compound & functional & remark & activation barrier from the adsorbed reactant [eV] \\
\hline
reaction Ti(CH3CH(CH3)OH)(CH3CH(CH3)O)(NH)* → Ti(CH3CH(CH3)O)(NH)* + CH3CH(CH3)OH* on N/Ti-terminated TiN(100) & r2SCAN+rVV10//rev-vdW-DF2 & the same calculation in rev-vdW-DF2 missed its lab check & 0.27 \\
loss of one H atom from adsorbed HCO to the surface, forming CO* and H*, on Al-terminated Al$_{3}$Ta(110) & RPBE//rev-vdW-DF2 & - & 1.00 \\